First-principles data

- Na2In (C2221), r2SCAN structure, axes a < c < b: r2SCAN meta-GGA (remark: its Fermi surface is small, so slight doping could change this greatly) ballistic conductance per area (across the (111) plane) 0.0249 ×10¹⁵ S/m²
- B2 MgAu: TASK (remark: not checked against measurements) ballistic conductance per area (across the (001) plane) 0.811 ×10¹⁵ S/m², ballistic conductance per area (across the (110) plane) 0.854 ×10¹⁵ S/m², ballistic conductance per area (across the (111) plane) 0.902 ×10¹⁵ S/m², ballistic conductance per area (mean over all planes) 0.854 ×10¹⁵ S/m²
- ullmannite-type PdSbS (P213, cubic), structure optimized with r2SCAN: HSE06 hybrid DFT ballistic conductance per area (across the (001) plane) 0.200 ×10¹⁵ S/m², ballistic conductance per area (across the (110) plane) 0.191 ×10¹⁵ S/m², ballistic conductance per area (across the (111) plane) 0.189 ×10¹⁵ S/m²
- beta1-Cu3Al (Fm-3m, cubic), structure optimized with r2SCAN: GGA-PBEsol (remark: the lattice has imaginary phonons at 295 K in one or more functionals) ballistic conductance per area (across the (001) plane) 1.04 ×10¹⁵ S/m², ballistic conductance per area (across the (110) plane) 1.03 ×10¹⁵ S/m², ballistic conductance per area (across the (111) plane) 1.09 ×10¹⁵ S/m²
- CaNi12B6 (R-3m, rhombohedral), structure optimized with r2SCAN: LAK ballistic conductance per area (across the (0001) plane) 0.542 ×10¹⁵ S/m², ballistic conductance per area (across the (10-10) plane) 0.526 ×10¹⁵ S/m², ballistic conductance per area (across the (11-20) plane) 0.512 ×10¹⁵ S/m², ballistic conductance per area (across the (10-11) plane) 0.527 ×10¹⁵ S/m²
- MgZn2-type ZrOs2, structure optimized with r2SCAN: r2SCAN meta-GGA ballistic conductance per area (across the (0001) plane) 0.573 ×10¹⁵ S/m², ballistic conductance per area (across the (10-10) plane) 0.395 ×10¹⁵ S/m², ballistic conductance per area (across the (11-20) plane) 0.402 ×10¹⁵ S/m², ballistic conductance per area (across the (10-11) plane) 0.454 ×10¹⁵ S/m²
- fluorite-type CoSi2 (Fm-3m), r2SCAN structure: LAK ballistic conductance per area (across the (001) plane) 0.780 ×10¹⁵ S/m², ballistic conductance per area (across the (110) plane) 0.794 ×10¹⁵ S/m², ballistic conductance per area (across the (111) plane) 0.819 ×10¹⁵ S/m²
- SrPdSn3 (I4mm, tetragonal), structure optimized with r2SCAN: r2SCAN meta-GGA ballistic conductance per area (across the (001) plane) 0.314 ×10¹⁵ S/m², ballistic conductance per area (across the (100) plane) 0.415 ×10¹⁵ S/m², ballistic conductance per area (across the (110) plane) 0.414 ×10¹⁵ S/m², ballistic conductance per area (across the (101) plane) 0.409 ×10¹⁵ S/m², ballistic conductance per area (across the (111) plane) 0.410 ×10¹⁵ S/m²
- NbReSi (P-62m, hexagonal), structure optimized with r2SCAN: GGA-PBEsol ballistic conductance per area (across the (0001) plane) 0.568 ×10¹⁵ S/m², ballistic conductance per area (across the (10-10) plane) 0.324 ×10¹⁵ S/m², ballistic conductance per area (across the (11-20) plane) 0.323 ×10¹⁵ S/m², ballistic conductance per area (across the (10-11) plane) 0.522 ×10¹⁵ S/m²
- rhombohedral trinickel diselenide (R32, rhombohedral), structure optimized with r2SCAN: r2SCAN meta-GGA ballistic conductance per area (across the (0001) plane) 0.386 ×10¹⁵ S/m², ballistic conductance per area (across the (10-10) plane) 0.409 ×10¹⁵ S/m², ballistic conductance per area (across the (11-20) plane) 0.407 ×10¹⁵ S/m², ballistic conductance per area (across the (10-11) plane) 0.414 ×10¹⁵ S/m²
- La3Pd4Si4 (Immm, orthorhombic), relaxed using the r2SCAN functional, a the shortest axis and c the longest: GGA-PBEsol ballistic conductance per area (across the (001) plane) 0.329 ×10¹⁵ S/m², ballistic conductance per area (across the (100) plane) 0.540 ×10¹⁵ S/m², ballistic conductance per area (across the (010) plane) 0.463 ×10¹⁵ S/m², ballistic conductance per area (across the (110) plane) 0.499 ×10¹⁵ S/m², ballistic conductance per area (across the (101) plane) 0.539 ×10¹⁵ S/m², ballistic conductance per area (across the (011) plane) 0.462 ×10¹⁵ S/m²
- Au2Be (I4/mmm, tetragonal), structure optimized with r2SCAN: r2SCAN meta-GGA ballistic conductance per area (across the (001) plane) 0.846 ×10¹⁵ S/m², ballistic conductance per area (across the (100) plane) 0.870 ×10¹⁵ S/m², ballistic conductance per area (across the (110) plane) 0.842 ×10¹⁵ S/m², ballistic conductance per area (across the (101) plane) 0.860 ×10¹⁵ S/m², ballistic conductance per area (across the (111) plane) 0.859 ×10¹⁵ S/m²
- V2IrB2 (Pnnm, orthorhombic), r2SCAN-relaxed structure, c < a < b: r2SCAN meta-GGA ballistic conductance per area (across the (111) plane) 0.634 ×10¹⁵ S/m²
- Nb3Al2N (P4132), r2SCAN structure: r2SCAN meta-GGA ballistic conductance per area (across the (001) plane) 0.201 ×10¹⁵ S/m², ballistic conductance per area (across the (110) plane) 0.201 ×10¹⁵ S/m², ballistic conductance per area (across the (111) plane) 0.203 ×10¹⁵ S/m²
- CaZnGe (P63/mmc, hexagonal), structure optimized with r2SCAN: r2SCAN meta-GGA ballistic conductance per area (across the (0001) plane) 0.0504 ×10¹⁵ S/m², ballistic conductance per area (across the (10-10) plane) 0.0505 ×10¹⁵ S/m², ballistic conductance per area (across the (11-20) plane) 0.0507 ×10¹⁵ S/m², ballistic conductance per area (across the (10-11) plane) 0.0516 ×10¹⁵ S/m²
- ZrIr (Cmcm, orthorhombic), r2SCAN cell and atomic positions, with b > c > a: LAK ballistic conductance per area (across the (111) plane) 0.546 ×10¹⁵ S/m²